Relaxed structures from a DFT study of C on Si's site near the interface of Al2O3 on 4H-SiC(0001)

They can include metastable forms and reference structures, such as a clean host or a free molecule. Learned potentials proposed many of the starting structures, and made any amorphous part.

A periodic cell (Al50C76H4O81Si74, charge -2), relaxed in r2SCAN:
285
Lattice="11.0974 0 0 -0.4268 11.0892 0 0.2194 0.2714 24.2736" pbc="T T T"
C 4.733 6.12 0.028
C 8.192 0.788 0.124
C 4.389 4.525 0.136
C 6.377 6.578 0.12
C 10.353 3.104 0.22
C 7.347 3.737 0.181
C 0.56 8.18 0.224
C 5.622 9.641 0.199
C 0.057 0.12 0.295
C 5.197 1.55 0.327
C 8.699 8.886 0.264
C 2.272 2.381 0.391
C 1.302 5.249 0.399
C 9.451 5.998 0.415
C 2.647 10.491 0.402
Si 6.489 0.267 0.805
Si 8.624 2.522 0.766
Si 5.636 3.318 0.821
Si 7.683 5.465 0.837
Si 6.845 8.346 0.751
Si 3.971 8.978 0.794
Si 0.491 1.873 0.884
Si 0.905 9.92 0.872
Si 9.002 10.679 0.867
Si 3.526 1.094 1.008
Si 2.718 4.125 0.972
Si 1.857 6.946 1.009
Si 9.965 7.696 0.981
Si 10.702 4.763 1.056
C 4.013 6.927 1.133
C 6.445 0.339 2.731
C 8.582 2.551 2.714
C 5.582 3.327 2.735
C 7.682 5.515 2.747
C 4.551 6.412 2.658
C 6.858 8.461 2.702
C 3.456 1.129 2.848
C 0.478 1.848 2.784
C 2.6 4.096 2.841
C 9.848 7.739 2.84
C 3.844 9.262 2.768
C 0.881 9.971 2.779
C 8.995 10.692 2.766
C 10.679 4.78 2.89
C 1.678 7.012 2.872
Si 6.867 2.076 3.349
Si 5.922 5.105 3.272
Si 1.74 0.603 3.411
Si 9.849 1.336 3.38
Si 3.891 2.854 3.425
Si 0.892 3.559 3.448
Si 8.946 4.272 3.407
Si 8.114 7.242 3.377
Si 5.122 8.036 3.371
Si 2.165 8.748 3.422
Si 10.274 9.474 3.412
Si 7.282 10.188 3.36
Si 4.308 10.948 3.389
Si 2.983 5.822 3.466
Si 0.003 6.517 3.483
C 5.967 5.066 5.229
C 1.737 0.596 5.306
C 9.846 1.34 5.29
C 6.856 2.077 5.268
C 3.874 2.829 5.316
C 0.887 3.552 5.334
C 8.969 4.285 5.306
C 3.006 5.782 5.347
C 8.128 7.252 5.286
C 5.149 8.003 5.29
C 2.161 8.732 5.324
C 10.274 9.473 5.307
C 7.284 10.2 5.274
C 4.301 10.951 5.296
C 0.017 6.508 5.356
Si 6.434 0.347 5.897
Si 3.449 1.092 5.912
Si 0.458 1.822 5.925
Si 8.552 2.562 5.912
Si 5.585 3.33 5.887
Si 2.593 4.053 5.946
Si 10.685 4.778 5.938
Si 7.685 5.53 5.89
Si 4.719 6.282 5.918
Si 9.831 7.748 5.925
Si 6.851 8.483 5.912
Si 3.875 9.228 5.922
Si 0.884 9.959 5.928
Si 8.987 10.701 5.906
Si 1.729 7.008 5.953
C 6.431 0.339 7.793
C 3.448 1.086 7.804
C 0.464 1.815 7.814
C 8.554 2.558 7.809
C 5.594 3.318 7.791
C 2.597 4.04 7.833
C 10.696 4.771 7.824
C 7.708 5.526 7.79
C 4.729 6.265 7.816
C 1.737 6.991 7.839
C 9.84 7.746 7.806
C 6.855 8.479 7.807
C 3.873 9.219 7.822
C 0.89 9.947 7.815
C 8.99 10.698 7.799
Si 8.126 0.827 8.429
Si 5.162 1.584 8.41
Si 2.175 2.313 8.443
Si 10.267 3.038 8.427
Si 7.293 3.816 8.445
Si 4.312 4.537 8.44
Si 9.416 6.021 8.433
Si 6.439 6.752 8.448
Si 0.452 8.22 8.446
Si 8.558 8.971 8.436
Si 2.594 10.452 8.444
Si 10.706 11.172 8.428
Si 1.309 5.261 8.462
Si 3.448 7.492 8.453
Si 5.582 9.706 8.454
C 8.114 0.812 10.33
C 5.165 1.585 10.287
C 10.262 3.016 10.305
C 4.318 4.52 10.344
C 9.44 6.027 10.309
C 6.449 6.742 10.335
C 0.466 8.201 10.334
C 8.561 8.969 10.315
C 2.598 10.453 10.347
C 10.717 11.151 10.314
C 2.186 2.31 10.355
C 7.308 3.824 10.373
C 1.312 5.236 10.373
C 3.444 7.481 10.352
C 5.579 9.696 10.368
Si 3.476 1.088 10.942
Si 0.463 1.794 10.899
Si 8.554 2.533 10.888
Si 5.608 3.292 10.934
Si 10.67 4.751 10.944
Si 4.751 6.256 10.947
Si 9.846 7.747 10.946
Si 0.898 9.916 10.946
Si 8.993 10.682 10.905
Si 6.401 0.336 10.97
Si 2.614 4.03 10.951
Si 7.765 5.575 11.025
Si 1.735 6.959 10.957
Si 6.864 8.457 11.001
Si 3.872 9.203 10.955
H 0.487 1.749 12.374
H 4.725 6.229 12.439
O 10.547 4.644 12.527
O 9.093 10.737 12.542
O 6.207 0.422 12.613
O 3.619 1.155 12.616
O 8.467 2.449 12.551
O 5.597 3.172 12.61
O 2.777 4.009 12.634
O 7.953 5.748 12.645
O 1.808 6.922 12.608
O 9.753 7.897 12.599
O 6.912 8.328 12.601
O 3.775 9.295 12.607
O 0.897 9.72 12.59
Al 8.103 7.419 13.548
Al 4.272 10.876 13.515
Al 4 2.834 13.569
Al 2.048 8.472 13.648
Al 6.915 2.288 13.703
Al 9.375 4.018 13.677
Al 10.188 9.41 13.675
Al 9.597 0.997 13.782
Al 2.581 5.339 13.97
O 10.352 2.563 14.181
O 10.496 11.075 14.446
O 7.979 0.991 14.587
O 5.082 1.798 14.621
O 7.737 3.718 14.551
O 8.724 8.883 14.602
O 2.759 10.11 14.61
O 3.949 4.291 14.745
O 2.909 7.005 14.69
O 0.518 8.75 14.73
O 2.061 1.609 14.871
Al 1.122 10.976 14.885
O 1.277 4.477 14.96
Al 0.742 2.726 15.097
O 9.772 5.149 15.051
O 5.199 10.397 15.125
O 7.667 6.773 15.209
Al 7.942 5.077 15.71
Al 6.714 11.142 15.77
Al 0.14 5.426 15.972
Al 3.877 9.529 16.055
Al 8.221 8.361 16.225
Al 4.746 1.283 16.284
Al 4.467 4.298 16.438
Al 2.877 7.078 16.455
Al 0.41 8.565 16.544
O 0.977 6.837 16.55
O 0.67 10.576 16.633
O 11.068 2.295 16.694
O 6.257 4.274 16.707
O 4.572 7.936 16.737
O 2.333 8.779 16.811
O 6.42 1.334 16.877
O 7.431 10 16.869
O 9.79 8.505 17.118
O 3.54 10.984 17.085
O 4.033 2.675 17.154
O 3.245 5.434 17.197
O 8.872 4.966 17.311
Al 0.335 0.823 17.596
O 0.361 4.651 17.617
O 7.383 7.445 17.633
Al 6.908 2.888 17.701
Al 10.079 3.491 17.779
Al 1.985 10.236 17.931
O 8.59 2.516 18.06
Al 5.683 7.687 18.129
Al 1.925 5.055 18.381
Al 8.584 6.362 18.364
O 1.937 0.878 18.465
O 9.724 11.163 18.538
Al 3.286 2.013 18.632
Al 7.143 10.271 18.644
O 0.644 9 18.709
O 5.588 9.421 18.82
Al 9.921 9.008 18.995
O 2.37 3.462 19.19
O 5.419 6.325 19.167
O 10.658 2.617 19.297
O 6.186 3.392 19.326
O 9.816 7.15 19.335
O 2.904 9.523 19.329
Al 9.222 1.376 19.425
O 7.386 0.766 19.526
O 4.617 1.089 19.493
O 1.808 6.359 19.574
O 8.18 9.249 19.561
Al 4.372 10.376 19.647
O 8.097 5.446 19.782
Al 1.814 8.165 19.826
Al 6.382 5.115 19.909
Al 1.009 2.879 20.22
Al 5.997 1.993 20.436
Al 9.428 6.296 20.894
O 10.145 9.555 20.894
O 1.593 1.424 21.081
O 9.703 0.995 21.157
O 0.751 4.287 21.211
O 2.623 7.823 21.439
Al 8.464 9.171 21.375
O 4.399 10.263 21.402
Al 1.637 5.969 21.465
Al -0.163 11.158 21.519
O 4.492 2.561 21.581
O -0.01 6.984 21.599
O 8.225 7.393 21.647
O 1.159 9.81 21.735
O 7.307 2.309 21.755
O 6.432 5.086 21.751
O 3.407 5.496 21.836
O 5.58 7.905 21.855
O 7.216 10.341 21.949
O 9.301 4.738 22.006
Al 3.042 1.543 22.151
Al 2.835 9.588 22.184
Al 8.364 0.891 22.373
Al 7.692 3.963 22.476
Al 6.788 6.775 22.457
Al 4.064 7.107 22.525
Al -0.004 8.577 22.508
Al 5.66 9.605 22.52
Al 4.064 4.059 22.629
Al 10.894 4.279 22.744
O 9.384 9.138 23.11
O 2.83 11.171 23.147
O 11.232 0.569 23.164
O 2.646 2.912 23.184
O 1.147 5.442 23.256
O 3.694 8.687 23.42
H 5.381 1.79 23.508
H 9.734 6.327 23.602

A periodic cell (Al50C76H4O81Si74, charge +2), relaxed in r2SCAN:
285
Lattice="11.0974 0 0 -0.4268 11.0892 0 0.2194 0.2714 24.2736" pbc="T T T"
C 4.427 4.453 0.042
C 8.162 0.799 0.099
C 6.472 6.549 0.118
C 10.37 3.155 0.177
C 7.367 3.742 0.172
C 0.358 8.333 0.172
C 5.499 9.598 0.165
C 0.012 0.151 0.281
C 5.184 1.533 0.31
C 2.255 2.46 0.35
C 1.379 5.393 0.294
C 8.574 8.915 0.257
C 5.129 5.775 0.422
C 9.486 6.031 0.39
C 2.537 10.627 0.368
Si 6.474 0.271 0.794
Si 0.481 1.911 0.841
Si 8.646 2.534 0.759
Si 5.685 3.259 0.822
Si 1.659 7.193 0.751
Si 6.8 8.363 0.786
Si 2.715 4.184 0.934
Si 7.782 5.428 0.866
Si 3.825 9.322 0.863
Si 0.821 10.002 0.923
Si 8.962 10.7 0.858
Si 3.492 1.191 1.008
Si 10.76 4.819 1.012
Si 9.863 7.758 0.971
C 4.76 6.214 1.58
C 6.464 0.32 2.707
C 0.502 1.852 2.742
C 8.618 2.552 2.696
C 5.62 3.315 2.731
C 1.775 7.056 2.682
C 6.868 8.449 2.708
C 3.86 9.223 2.729
C 9.01 10.697 2.749
C 3.475 1.126 2.836
C 2.652 4.106 2.8
C 10.742 4.795 2.84
C 7.74 5.502 2.759
C 9.869 7.754 2.821
C 0.896 9.982 2.792
C 4.764 6.278 2.925
Si 1.755 0.616 3.422
Si 9.879 1.338 3.381
Si 6.91 2.055 3.354
Si 3.928 2.85 3.439
Si 0.928 3.558 3.429
Si 9.022 4.266 3.41
Si 0.06 6.535 3.421
Si 8.155 7.233 3.407
Si 5.176 8.079 3.442
Si 2.166 8.754 3.417
Si 10.285 9.484 3.427
Si 7.312 10.192 3.375
Si 4.335 10.961 3.397
Si 6.088 4.981 3.465
Si 2.965 5.818 3.46
C 1.764 0.598 5.3
C 9.88 1.336 5.277
C 6.891 2.061 5.26
C 3.914 2.826 5.313
C 0.928 3.549 5.305
C 9.023 4.28 5.295
C 6.046 5.019 5.323
C 3.039 5.788 5.317
C 0.073 6.516 5.301
C 8.16 7.241 5.293
C 5.179 7.999 5.303
C 2.191 8.727 5.298
C 10.298 9.474 5.302
C 7.313 10.191 5.269
C 4.327 10.937 5.281
Si 6.465 0.335 5.911
Si 3.473 1.088 5.924
Si 0.486 1.823 5.932
Si 8.592 2.555 5.921
Si 5.626 3.293 5.942
Si 2.625 4.044 5.948
Si 10.736 4.78 5.93
Si 7.754 5.517 5.944
Si 4.761 6.263 5.945
Si 9.873 7.746 5.926
Si 6.894 8.48 5.937
Si 3.892 9.226 5.945
Si 0.908 9.961 5.934
Si 9.017 10.702 5.92
Si 1.761 7.013 5.96
C 6.454 0.331 7.792
C 3.475 1.08 7.801
C 0.49 1.815 7.808
C 8.582 2.554 7.805
C 5.622 3.299 7.816
C 2.626 4.039 7.821
C 10.73 4.773 7.809
C 7.751 5.519 7.813
C 4.757 6.257 7.817
C 1.766 6.988 7.829
C 9.874 7.739 7.797
C 6.882 8.471 7.811
C 3.896 9.213 7.823
C 0.916 9.943 7.809
C 9.014 10.696 7.798
Si 8.15 0.825 8.44
Si 5.185 1.57 8.433
Si 2.2 2.309 8.448
Si 10.294 3.038 8.432
Si 8.589 8.967 8.442
Si 10.73 11.171 8.435
Si 7.325 3.808 8.466
Si 4.338 4.527 8.452
Si 1.337 5.257 8.464
Si 9.454 6.019 8.451
Si 6.471 6.743 8.464
Si 3.473 7.486 8.464
Si 0.48 8.217 8.454
Si 5.607 9.7 8.466
Si 2.616 10.451 8.457
C 8.128 0.812 10.335
C 5.182 1.578 10.3
C 10.28 3.016 10.307
C 4.336 4.517 10.343
C 9.465 6.026 10.319
C 6.471 6.734 10.341
C 0.487 8.196 10.34
C 8.581 8.966 10.314
C 10.735 11.15 10.315
C 2.206 2.308 10.352
C 7.33 3.822 10.379
C 1.333 5.232 10.365
C 3.463 7.474 10.354
C 5.594 9.69 10.367
C 2.616 10.453 10.353
Si 0.481 1.794 10.905
Si 8.569 2.53 10.903
Si 5.628 3.292 10.935
Si 9.007 10.683 10.907
Si 6.415 0.328 10.986
Si 3.492 1.09 10.957
Si 2.631 4.029 10.952
Si 10.693 4.749 10.953
Si 7.788 5.569 11.038
Si 4.771 6.251 10.958
Si 1.754 6.949 10.962
Si 9.863 7.747 10.958
Si 6.879 8.453 11.001
Si 3.886 9.196 10.96
Si 0.914 9.914 10.953
H 0.504 1.752 12.381
H 4.74 6.224 12.447
O 10.572 4.647 12.535
O 9.089 10.746 12.543
O 6.198 0.399 12.624
O 3.628 1.167 12.635
O 8.466 2.458 12.568
O 5.611 3.195 12.606
O 2.779 4.021 12.631
O 1.825 6.894 12.618
O 9.744 7.909 12.607
O 6.908 8.32 12.598
O 3.775 9.286 12.61
O 0.9 9.717 12.593
O 7.98 5.735 12.665
Al 8.101 7.43 13.547
Al 4.25 10.857 13.485
Al 4.021 2.886 13.565
Al 6.899 2.321 13.736
Al 9.365 4.049 13.669
Al 2.008 8.472 13.657
Al 10.152 9.434 13.673
Al 9.579 1.027 13.777
Al 2.552 5.384 13.947
O 10.339 2.592 14.192
O 10.48 11.096 14.44
O 7.966 1.008 14.607
O 5.121 1.902 14.645
O 7.726 3.738 14.586
O 8.682 8.914 14.607
O 2.714 10.116 14.606
O 3.923 4.343 14.741
O 2.873 7.042 14.721
O 0.459 8.725 14.718
O 2.051 1.63 14.918
Al 1.099 11.014 14.879
O 1.265 4.507 14.975
O 9.75 5.196 15.046
Al 0.73 2.755 15.099
O 7.631 6.809 15.237
O 5.125 10.47 15.155
Al 7.947 5.114 15.698
Al 6.684 11.157 15.768
Al 0.119 5.447 15.968
Al 3.798 9.567 16.058
Al 8.143 8.367 16.202
Al 4.725 1.277 16.252
Al 4.421 4.311 16.425
Al 2.82 7.107 16.479
Al 0.355 8.574 16.507
O 0.936 6.851 16.599
O 0.609 10.582 16.627
O 11.027 2.322 16.704
O 6.204 4.343 16.765
O 4.516 7.987 16.81
O 2.266 8.805 16.806
O 6.392 1.331 16.909
O 7.334 9.981 16.898
O 9.711 8.485 17.116
O 3.48 11.016 17.11
O 4.029 2.678 17.152
O 8.857 4.999 17.312
O 3.246 5.478 17.252
Al 0.287 0.833 17.572
O 0.326 4.676 17.641
Al 6.859 2.913 17.659
O 7.278 7.416 17.704
Al 10.046 3.516 17.766
Al 1.924 10.236 17.931
O 8.535 2.562 18.076
Al 5.621 7.778 18.164
Al 8.596 6.409 18.334
Al 1.88 5.111 18.387
O 1.871 0.888 18.486
Al 3.248 1.995 18.584
O 9.67 11.193 18.557
O 0.548 9.094 18.736
Al 7.077 10.321 18.66
Al 9.849 9.074 18.911
O 5.554 9.431 18.961
O 2.354 3.473 19.17
O 10.602 2.64 19.31
O 6.125 3.412 19.328
O 2.85 9.474 19.316
Al 9.172 1.437 19.409
O 9.779 7.219 19.354
O 5.263 6.5 19.518
O 7.341 0.807 19.568
O 4.551 1.042 19.553
O 1.789 6.446 19.608
O 8.156 9.317 19.573
Al 4.259 10.345 19.725
O 8.055 5.506 19.759
Al 6.395 5.085 19.894
Al 1.604 8.346 19.999
Al 0.992 2.891 20.163
Al 5.974 1.973 20.4
Al 9.414 6.346 20.88
Al 4.273 6.818 21.016
O 10.116 9.652 20.989
O 1.518 1.421 21.093
O 9.638 1.077 21.192
O 0.717 4.303 21.163
Al 1.623 5.949 21.416
Al 8.422 9.21 21.359
O 3.494 5.292 21.49
O 2.793 7.691 21.459
O 1.268 9.506 21.538
O 4.291 10.045 21.504
Al 10.805 11.287 21.456
O 4.509 2.455 21.598
O -0.031 7.035 21.62
O 8.165 7.425 21.619
O 6.411 5.094 21.747
O 7.264 2.345 21.758
O 7.145 10.361 21.927
O 9.277 4.788 21.992
O 5.467 7.791 21.963
Al 3.016 1.45 22.11
Al 8.275 0.927 22.356
Al 2.807 9.306 22.373
Al 4.077 3.99 22.52
Al 7.703 3.966 22.461
Al 6.799 6.751 22.456
Al 10.968 8.699 22.475
Al 5.679 9.557 22.485
Al 10.886 4.309 22.69
O 2.689 2.862 23.146
O 9.218 9.132 23.119
O 2.744 11.027 23.131
O -0.129 11.335 23.144
O 1.259 5.398 23.174
H 5.372 1.798 23.491
H 9.74 6.363 23.575
O 3.246 8.337 24.22

A periodic cell (Al50C76H4O81Si74), relaxed in r2SCAN:
285
Lattice="11.0974 0 0 -0.4268 11.0892 0 0.2194 0.2714 24.2736" pbc="T T T"
C 8.179 0.797 0.103
C 10.398 3.158 0.187
C 7.406 3.733 0.177
C 6.434 6.522 0.181
C 0.381 8.338 0.185
C 5.516 9.593 0.176
C 0.033 0.173 0.3
C 5.203 1.512 0.297
C 1.408 5.403 0.295
C 8.583 8.911 0.265
C 2.304 2.546 0.404
C 5.089 5.779 0.415
C 9.502 6.028 0.4
C 2.548 10.646 0.383
Si 6.484 0.265 0.796
Si 8.675 2.538 0.763
Si 5.69 3.26 0.761
Si 1.697 7.182 0.768
Si 6.793 8.325 0.801
Si 0.539 1.949 0.861
Si 7.779 5.431 0.872
Si 3.835 9.337 0.866
Si 0.835 10.01 0.933
Si 8.978 10.701 0.861
Si 3.5 1.229 1.008
Si 2.931 4.414 0.998
Si 10.801 4.826 1.017
Si 9.879 7.755 0.976
C 4.27 5.942 1.481
C 6.467 0.326 2.709
C 8.621 2.554 2.699
C 5.605 3.327 2.7
C 1.766 7.052 2.707
C 6.877 8.46 2.712
C 3.86 9.225 2.728
C 3.48 1.127 2.843
C 0.5 1.853 2.761
C 10.745 4.796 2.849
C 7.738 5.503 2.762
C 9.87 7.756 2.829
C 0.897 9.985 2.803
C 9.011 10.701 2.754
C 2.632 4.085 2.859
C 4.698 6.301 2.868
Si 6.895 2.076 3.332
Si 1.759 0.622 3.421
Si 9.88 1.341 3.378
Si 3.915 2.862 3.433
Si 0.941 3.559 3.436
Si 9.016 4.275 3.402
Si 6.018 5.042 3.393
Si 0.068 6.537 3.422
Si 8.149 7.234 3.396
Si 5.166 8.008 3.389
Si 2.169 8.744 3.413
Si 10.286 9.485 3.425
Si 7.309 10.19 3.368
Si 4.333 10.956 3.386
Si 3.014 5.809 3.474
C 1.76 0.601 5.307
C 9.872 1.337 5.283
C 6.883 2.07 5.252
C 3.91 2.828 5.322
C 0.912 3.548 5.323
C 9.013 4.284 5.296
C 6.025 5.033 5.293
C 0.061 6.518 5.311
C 8.153 7.246 5.292
C 5.171 8.001 5.289
C 2.186 8.728 5.305
C 10.294 9.477 5.307
C 7.308 10.196 5.27
C 4.322 10.939 5.28
C 3.014 5.789 5.354
Si 6.458 0.342 5.896
Si 3.473 1.093 5.917
Si 0.48 1.826 5.929
Si 8.583 2.56 5.908
Si 5.617 3.31 5.92
Si 2.614 4.051 5.947
Si 10.725 4.782 5.927
Si 7.731 5.52 5.92
Si 4.742 6.269 5.926
Si 9.863 7.746 5.92
Si 6.876 8.48 5.92
Si 3.895 9.221 5.929
Si 0.907 9.962 5.929
Si 9.009 10.703 5.913
Si 1.753 7.01 5.962
C 6.448 0.336 7.789
C 3.469 1.082 7.804
C 0.483 1.815 7.814
C 8.574 2.557 7.804
C 5.617 3.306 7.81
C 2.618 4.037 7.833
C 10.721 4.776 7.816
C 7.74 5.523 7.806
C 4.75 6.261 7.818
C 1.754 6.994 7.841
C 9.866 7.742 7.8
C 6.874 8.474 7.808
C 3.89 9.216 7.821
C 0.909 9.945 7.813
C 9.008 10.698 7.8
Si 8.143 0.828 8.431
Si 5.18 1.577 8.423
Si 2.194 2.311 8.446
Si 10.287 3.04 8.426
Si 4.331 4.532 8.445
Si 9.443 6.021 8.443
Si 8.579 8.968 8.436
Si 2.611 10.451 8.45
Si 10.724 11.172 8.431
Si 7.317 3.812 8.456
Si 1.33 5.26 8.462
Si 6.461 6.746 8.455
Si 3.467 7.488 8.458
Si 0.471 8.219 8.454
Si 5.6 9.703 8.456
C 8.123 0.814 10.334
C 5.177 1.581 10.298
C 10.274 3.018 10.307
C 4.331 4.519 10.345
C 9.458 6.028 10.319
C 6.465 6.737 10.341
C 0.479 8.199 10.346
C 8.574 8.968 10.315
C 10.729 11.151 10.317
C 2.199 2.309 10.358
C 7.324 3.824 10.379
C 1.327 5.234 10.371
C 3.457 7.477 10.356
C 5.59 9.694 10.367
C 2.61 10.454 10.354
Si 0.474 1.795 10.902
Si 8.564 2.533 10.896
Si 5.622 3.294 10.931
Si 2.626 4.031 10.95
Si 10.687 4.75 10.947
Si 9.001 10.684 10.904
Si 6.41 0.332 10.979
Si 3.487 1.091 10.953
Si 7.782 5.572 11.034
Si 4.765 6.253 10.953
Si 1.749 6.953 10.962
Si 9.856 7.75 10.955
Si 6.874 8.455 10.998
Si 3.882 9.199 10.956
Si 0.908 9.916 10.952
H 0.491 1.753 12.379
H 4.734 6.225 12.445
O 10.567 4.645 12.53
O 9.084 10.744 12.543
O 6.199 0.409 12.623
O 3.627 1.166 12.634
O 8.465 2.457 12.567
O 5.608 3.192 12.607
O 2.778 4.021 12.635
O 1.821 6.899 12.623
O 9.739 7.91 12.61
O 6.907 8.323 12.599
O 3.776 9.289 12.609
O 0.895 9.72 12.597
O 7.975 5.735 12.664
Al 8.099 7.43 13.546
Al 4.253 10.86 13.485
Al 4.018 2.88 13.562
Al 6.897 2.313 13.728
Al 9.36 4.047 13.661
Al 2.008 8.477 13.657
Al 10.149 9.435 13.672
Al 9.576 1.027 13.773
Al 2.552 5.381 13.95
O 10.333 2.591 14.194
O 10.474 11.097 14.443
O 7.964 1.004 14.606
O 5.11 1.886 14.643
O 7.723 3.736 14.582
O 8.682 8.912 14.612
O 2.715 10.111 14.603
O 3.923 4.335 14.748
O 2.876 7.037 14.725
O 0.461 8.739 14.726
O 2.043 1.623 14.913
Al 1.093 11.003 14.884
O 1.262 4.502 14.974
O 9.751 5.198 15.03
Al 0.726 2.749 15.1
O 5.137 10.449 15.144
O 7.63 6.807 15.234
Al 7.952 5.112 15.696
Al 6.682 11.154 15.771
Al 0.114 5.443 15.97
Al 3.804 9.559 16.054
Al 8.145 8.369 16.211
Al 4.72 1.282 16.26
Al 4.421 4.308 16.434
Al 2.817 7.102 16.485
Al 0.355 8.578 16.523
O 0.93 6.853 16.586
O 0.61 10.583 16.633
O 11.03 2.319 16.704
O 6.206 4.335 16.766
O 4.52 7.979 16.816
O 2.271 8.801 16.802
O 6.391 1.335 16.899
O 7.338 9.983 16.902
O 9.712 8.481 17.126
O 3.476 11.012 17.085
O 4.027 2.678 17.161
O 8.881 5.014 17.295
O 3.242 5.472 17.253
Al 0.296 0.837 17.588
O 0.335 4.673 17.638
Al 6.855 2.908 17.677
O 7.285 7.417 17.7
Al 10.053 3.517 17.773
Al 1.935 10.231 17.937
O 8.538 2.573 18.075
Al 5.627 7.77 18.178
Al 8.621 6.423 18.331
Al 1.884 5.104 18.405
O 1.886 0.882 18.483
Al 3.261 1.989 18.608
O 9.672 11.193 18.556
O 0.561 9.088 18.732
Al 7.085 10.313 18.672
Al 9.864 9.079 18.945
O 5.559 9.425 18.961
O 2.35 3.463 19.169
O 10.613 2.629 19.302
O 6.128 3.414 19.334
O 2.861 9.471 19.311
Al 9.168 1.435 19.415
O 9.791 7.228 19.365
O 4.583 1.018 19.51
O 5.285 6.496 19.517
O 7.351 0.807 19.551
O 1.777 6.448 19.597
O 8.163 9.31 19.583
O 8.093 5.494 19.731
Al 4.27 10.328 19.756
Al 6.433 5.092 19.905
Al 1.619 8.341 20.019
Al 0.99 2.891 20.179
Al 5.956 1.973 20.416
Al 9.424 6.342 20.895
Al 4.308 6.792 21.046
O 10.128 9.663 20.979
O 1.503 1.414 21.088
O 9.624 1.083 21.194
O 0.717 4.307 21.157
O 3.49 5.262 21.432
Al 1.646 5.944 21.422
Al 8.434 9.203 21.383
O 2.819 7.672 21.451
O 1.289 9.478 21.548
O 4.301 10.023 21.52
Al 10.784 11.301 21.479
O 4.46 2.405 21.554
O -0.018 7.042 21.615
O 8.175 7.419 21.634
O 6.48 5.122 21.718
O 7.253 2.342 21.754
O 7.147 10.358 21.924
O 9.297 4.781 21.987
O 5.498 7.778 21.97
Al 2.972 1.447 22.161
Al 8.265 0.929 22.374
Al 2.817 9.279 22.42
Al 4.055 3.954 22.49
Al 7.707 3.97 22.478
Al 6.821 6.739 22.523
Al -0.106 8.689 22.498
Al 5.691 9.54 22.509
Al 10.908 4.319 22.712
O 9.241 9.146 23.116
O 2.738 11.02 23.139
O 0.318 0.286 23.154
O 2.679 2.877 23.161
O 1.277 5.404 23.167
H 5.37 1.756 23.479
H 9.754 6.365 23.585
C 4.78 4.682 24.121
O 3.251 8.382 24.175
